First-principles data

Within PW91, the (11-20) surface plane of trigonal HfWC in No. 156 (7.7 Å film) is found to have a work function of 3.03 eV.
Within DFT-LDA, the (001) surface plane of Pt2Mo-type VNi2 in No. 71 (11.1 Å film) is found to have a work function of 5.26 eV.
The (001) surface plane of monoclinic Ni2Cu3 in No. 12 (4.0 Å film) was studied in DFT (PBE), where its work function equals 4.60 eV.
The (0001) surface plane of hexagonal Hf3Sb in No. 194 (10.3 Å film) was studied in DFT-LDA, where its work function equals 4.30 eV.
Within r2SCAN+SOC, the (100) surface plane of tetragonal ThGeTe in No. 139 (6.3 Å film) (remark: doubtful: the cells may differ in a second way, such as a distortion that only some of them made, so their differences needn't come from the stated change) is found to have a work function of 4.12 eV.
Within HSEsol, the (010) surface plane of orthorhombic TiPtSi in No. 62 (7.6 Å film) is found to have a work function of 4.71 eV.
Within DFT (PBE), the (10-10) surface plane of alpha-NiS in No. 194 (9.0 Å film) is found to have a work function of 5.37 eV.
Within optB86b-vdW, the (001) surface plane of B20 CoGe in No. 198 (13.9 Å film) is found to have a work function of 4.70 eV.
A (101) film of CoSn2 (about 8 Å thick, with Sc for the outermost Sn) was studied in DFT-LDA, where its work function equals 4.05 eV.
The (111) surface plane of Cu3Au-type HfRh3 (4.5 Å film) was studied in DFT (PBEsol), where its work function equals 4.62 eV.
Within DFT-LDA, the (110) surface plane of L10 NiCu (3.5 Å film) is found to have a work function of 5.26 eV.
A (111) film of Au (about 7 Å thick) was studied in DFT (PBEsol), where its work function equals 5.26 eV.
Within PBE+D3(BJ), a sheet of monoclinic VSn2S2Se4 in No. 12 (1 layer) is found to have a work function of 5.70 eV.
Within r2SCAN meta-GGA, the (010) surface of HfZrTiN3 in Imm2 (4.4 Å film) is found to have a work function of 2.55 eV.
Within r2SCAN+rVV10, a (10-11) film of Ni3S2 (about 12 Å thick, with Al for the outermost Ni) is found to have a work function of 5.32 eV.
Within DFT-LDA, the (100) surface plane of orthorhombic NiCo2Si6 in No. 71 (7.5 Å film) is found to have a work function of 5.19 eV.